Calculated properties

Within r2SCAN+rVV10, a surface Co atom (bonded to 7 Si; 0.7 Å below the surface's top heavy atom; one of 9 alike) of bare CoSi2(111), ending in a Si-Co-Si trilayer is found to have a minimum Co–Si bond length of 2.26 Å and a largest bond length d(Co–Si) of 2.31 Å.